Simulation summary

Calculations on a film, in (110) orientation, of Mg2Cr2O7 (slab thickness of about 15 Å, indexed in the ordered cell, O atoms nearest the surface replaced with Se) with HISS yield a theoretical band gap of 1.50 eV. With HSE06, we obtain for Nb-site Ta in Nb2Mn3Ge (space group P6_3/mmc, no. 194) (substitution level 1/12) (remark: doubtful: it includes the strain energy of another functional's geometry) a substitution energy of 0.02 eV. Calculations on Rb2PdH2 (space group I4/mmm, no. 139) with PET-OMat-S (machine-learned potential) yield a shear modulus (Hill average) of 7.73 GPa, a Young's modulus (Hill average) of 19.47 GPa, an elastic constant C11 of 27.53 GPa, an elastic constant C12 of 8.43 GPa, an elastic constant C13 of 5.11 GPa and an elastic constant C33 of 29.22 GPa. Calculations on Nb-site Hf in palmierite-type Ba3Nb2O8 (space group R-3m, no. 166) (substitution level 1/4) with HSE06 yield a theoretical widest gap near the Fermi level of 5.050 eV, a net spin moment of the cell of 1 μB and a largest spin moment on one atom of 0.230 μB. Calculations on As-site Te (site 1 of 3) in Ga4AlAs5 (space group I-4m2, no. 119) (substitution level 1/15) with PBEsol+D3(BJ) (remark: doubtful: it includes the strain energy of another functional's geometry) yield a substitution energy of 1.11 eV. With r2SCAN, we obtain for neutral antisite Br on the Cl sublattice in a sheet of AgBrCl (36-atom cell, μi = μi(pure element)) a defect formation energy of 0.10 eV. With HSE06, we obtain for V2Mo3Cr4 (10-10) (space group P-3m1, no. 164) (slab thickness = 7.3 Å) a density of states within about 0.2 eV of the Fermi level of 0.591 states/eV per atom. Calculations on a neutral Sb-on-Pd antisite (site 2 of 5) in Pd14InSb (space group P4/mmm) (32-atom cell, from the pure elements) with PBEsol yield a defect formation energy of -1.61 eV. Calculations on Hf2Ge (100) (space group I4/mcm, no. 140) (slab thickness = 13.1 Å) with optPBE-vdW yield a work function of 3.29 eV. With r2SCAN+SOC, we obtain for Au2Ag3Zn6 (100) (space group C2/m, no. 12) (slab thickness = 6.2 Å) (remark: doubtful) a density of states within about 0.2 eV of the Fermi level of 0.255 states/eV per atom. With LDA, we obtain for manganese metal (Mn) (space group P6_3/mmc, no. 194) a density of states within about 0.2 eV of the Fermi level of 1.292 states/eV per atom. With PBEsol, we obtain for a neutral Ag interstitial in KAgF4 (space group I4/mcm) (24-atom cell) a largest shift of a host atom of 0.260 Å. With optB88-vdW, we obtain for NbVMoSi (space group Ama2, no. 40) a density of states within about 0.4 eV of the Fermi level of 0.782 states/eV per atom. Calculations on InGa2Al5P8 (space group Pm) with HSE06 yield a theoretical widest gap near the Fermi level of 2.267 eV and a theoretical gap between filled and empty levels of 2.267 eV. With MACE-MPA-0+D3(BJ) (machine-learned potential), we obtain for Si substituting for Ge (6-fold site) in titanite-type CaGe2O5 (space group C2/c) (1 in 8) a substitution energy of -2.77 eV. With HSE06, we obtain for TiCu2Al4 (11-20) (space group R3m, no. 160) (slab thickness = 7.0 Å) a work function of 3.90 eV.